First-principles data

Q: What does rev-vdW-DF2 give for the step in which adsorbed MoBr$_4$ and adsorbed Si react to give adsorbed MoBr$_3$ and adsorbed SiBr on Mo(110) (remark: this method missed its lab check; the barrier may be far too high, as the path may not begin at the reactant's lowest pose; only an estimate, as no saddle converged; a reactant or product has no intact minimum)?
A: The activation barrier from the separately adsorbed reactants is 1.58 eV.

Q: What does harmonic transition-state theory on rev-vdW-DF2 give for the reaction Co(CH2CHCH2)(CO)3* → Co(CH2CHCH2)(CO)2* + CO* on Co/Si-terminated CoSi(100) precovered with 3.8 CO per nm² (in-plane cell area 1.56 nm²) (remark: this method missed its lab check on clean surfaces' barriers; the barrier may be too high, as the path starts above the reactants' lowest state; an earlier saddle may be higher)?
A: The log10 of the forward rate constant in s⁻¹ (200 °C) is 8.1, the log10 of the forward rate constant in s⁻¹ (300 °C) is 9.2, the log10 of the forward rate constant in s⁻¹ (400 °C) is 10.0 and the log10 of the reaction probability per collision from the gas (300 °C, if the layer doesn't block it) is 0.0.

Q: What does rev-vdW-DF2//r2SCAN+rVV10 give for the reaction Al(C2H5)* + 2 F* → Al vacancy + AlF2(C2H5)(g) at a top Al atom (originally bonded to 3 F and 3 O) on fluorinated α-Al$_2$O$_3$(0001) with 10.2 F/nm² (rebuilt surface, 1.37 nm² simulation cell) (remark: not checked against measurements; a state may be metastable; the starting site has a lower form; the surface has many rebuilt forms, and lower ones may exist)?
A: The desorption energy of the etch product is 4.03 eV.

Q: What does rev-vdW-DF2 give for CH$_3$CHC(C)O adsorbed on the Ru(10$\bar{1}$5) surface?
A: The net Bader charge on the adsorbate is -0.98 e, the work function change on adsorption (one adsorbate per 1.35 nm²) is -0.09 eV and the highest harmonic wavenumber of the adsorbate is 3029 cm-1.